{"formula": "L12 Fe3Ga", "case": "Au-for-Fe substitution, 1 in 24", "xc": "MACE-MPA-0 (machine-learned potential)", "substitution energy E_sub [eV]": 0.7}
{"formula": "monoclinic ordered In0.6Ga0.4P0.8As0.2", "sg": "Cm", "case": "Hg-for-Ga substitution (site 2 of 2), 1 in 6", "xc": "LDA", "remark": "doubtful: it includes the strain energy of another functional's geometry", "substitution energy E_sub [eV]": 1.4}
{"formula": "orthorhombic CaCu2As2", "sg": "Cmme", "case": "Ag-for-Cu substitution (5-fold site), 1 in 12", "xc": "r2SCAN+rVV10", "substitution energy E_sub [eV]": 0.7}
{"formula": "tetragonal K2OsO2Cl4", "sg": "I4/mmm", "case": "Te-for-Cl substitution, 1 in 16", "xc": "PET-OMat-S (machine-learned potential)", "substitution energy E_sub [eV]": 2.4}
{"formula": "Cd2Zn2S3Te", "sg": "R3m", "case": "Se substituting for Te, 1 in 4", "xc": "HSE06", "substitution energy E_sub [eV]": -0.8}
{"formula": "Zn2BiVO6", "sg": "P-1", "case": "As substituting for O (site 1 of 6), 1 in 24", "xc": "PBEsol", "substitution energy E_sub [eV]": 6.0}
{"formula": "Fe3Al", "sg": "Fm-3m", "case": "Be substituting for Fe (next to 4 Al and 4 Fe), 1 in 24", "xc": "LDA", "remark": "doubtful: it includes the strain energy of another functional's geometry", "substitution energy E_sub [eV]": 0.1}
{"formula": "stannite Ag2ZnSnS4", "case": "Se-for-Ag substitution, 1 in 10", "xc": "SCAN+rVV10", "remark": "doubtful: it includes the strain energy of another functional's geometry", "substitution energy E_sub [eV]": 2.2}
{"formula": "YPd6Cu6", "sg": "C2/m", "case": "In substituting for Pd (site 3 of 3), 1 in 12", "xc": "HSE06", "substitution energy E_sub [eV]": -0.3}
{"formula": "monoclinic Ti3SnC", "sg": "C2/m", "case": "vanadium-for-Ti substitution (site 2 of 2), 1 in 18", "xc": "GAM", "remark": "doubtful: it includes the strain energy of another functional's geometry", "substitution energy E_sub [eV]": 0.6}
{"formula": "Na3N", "sg": "Pm-3m", "case": "O substituting for N, 1 in 8", "xc": "r²SCAN", "substitution energy E_sub [eV]": -4.6}
{"formula": "CuAu-ordered CuInS2", "sg": "P-4m2", "case": "Ir substituting for In, 1 in 8", "xc": "HSE06", "remark": "doubtful: it includes the strain energy of another functional's geometry", "substitution energy E_sub [eV]": 3.2}
{"formula": "rhombohedral WMoSi3C5", "sg": "R3m", "case": "Ge-for-C substitution (next to 1 Mo and 3 Si), 1 in 20", "xc": "r²SCAN", "substitution energy E_sub [eV]": 2.9}
{"formula": "cubic Ca2AgIn", "sg": "Fm-3m", "case": "Au-for-Ag substitution, 1 in 8", "xc": "r²SCAN", "substitution energy E_sub [eV]": -0.9}
{"formula": "NaCl-type PuBi", "case": "La-for-Pu substitution, 1 in 16", "xc": "PBEsol", "substitution energy E_sub [eV]": -1.1}
{"formula": "RuAl6", "sg": "Cmcm", "case": "Pb substituting for Al (site 3 of 3), 1 in 24", "xc": "r²SCAN", "substitution energy E_sub [eV]": 2.0}